DFT results

Calculations on CdZnTe2 [Pmm2] (-1% biaxial strain in the (001) plane) with PBEsol yield a strain energy Es of 1.009 meV atom⁻¹ and a mean in-plane stress σ∥ (positive = tensile) of -0.529 GPa.
Calculations on ordered Ga0.5Al0.5N [R3m, #160] (under biaxial strain of +2% in the (10-10) plane, other dimensions fixed) with r²SCAN yield a strain energy Es of 13.23 meV atom⁻¹ and a mean in-plane stress σ∥ (positive = tensile) of 9.323 GPa.
With PBEsol, we obtain for ordered In0.6Ga0.4As [R3m, #160] (ε_biax = +3% in the (0001) plane) a strain energy Es of 16.86 meV atom⁻¹ and a mean in-plane stress σ∥ (positive = tensile) of 3.321 GPa.
With PBEsol, we obtain for AuLaSrSTe2 [Cmcm, #63] (ε_biax = -0.8% in the (001) plane) a strain energy Es of 1.105 meV atom⁻¹ and a mean in-plane stress σ∥ (positive = tensile) of -0.804 GPa.
Calculations on Al3P2Sb [I-4m2, #119] (ε_biax = +2% in the (001) plane) with r²SCAN yield a strain energy Es of 6.643 meV atom⁻¹ and a mean in-plane stress σ∥ (positive = tensile) of 2.247 GPa.
Calculations on thallium(I) orthovanadate [Imm2, #44] (-0.75% axial strain in the [100] direction) with MACE-MPA-0 (machine-learned potential) yield a strain energy Es of 0.153 meV atom⁻¹ and a uniaxial stress (tension positive) of -0.297 GPa.
Calculations on Cd2Sn2AsSb3 [C2] (+1.5% uniaxial strain along [100]) with HSE06 yield a strain energy Es of 1.283 meV atom⁻¹ and a uniaxial stress (tension positive) of 0.956 GPa.
Calculations on Mn6V3NbTa2 [Cmmm, #65] (under biaxial strain of +3% in the (010) plane, other dimensions fixed) with PET-OMat-S (machine-learned potential) yield a strain energy Es of 33.60 meV atom⁻¹ and a mean in-plane stress σ∥ (positive = tensile) of 12.50 GPa.
With GFN1-xTB (tight binding), we obtain for In3AlNP3 [Cm, #8] (strained +1.2% in shear between [100] and [010]) a strain energy Es of 0.228 meV atom⁻¹ and a shearing stress of 0.273 GPa.
Calculations on IrPS [P213, #198] (+3.6% strain along [001], no Poisson relaxation) with r²SCAN yield a strain energy Es of 25.70 meV atom⁻¹ and a uniaxial stress (tension positive) of 14.35 GPa.
With optB88-vdW, we obtain for ZrIn2F6 [P-3m1, #164] (ε_biax = -1.2% in the (0001) plane) a strain energy Es of 0.811 meV atom⁻¹ and a mean in-plane stress σ∥ (positive = tensile) of -0.670 GPa.
With PET-OMAD-S (machine-learned potential), we obtain for ordered Si0.5Sn0.5 [P63mc, #186] (ε_biax = -2% in the (0001) plane) a strain energy Es of 8.359 meV atom⁻¹ and a mean in-plane stress σ∥ (positive = tensile) of -2.540 GPa.